First-principles data

Crystal; Method; Remark; Reaction energy with each species adsorbed separately [eV]
conversion of adsorbed MoH2 and adsorbed hydrogen into adsorbed MoH and adsorbed H2 on Mo(111); RPBE//rev-vdW-DF2; this method puts whole depositions too far uphill; 1.02
surface reaction CCCCC_ads → CCCC_ads + C_ads over Ru(10-15); rev-vdW-DF2; not checked against measurements; -0.62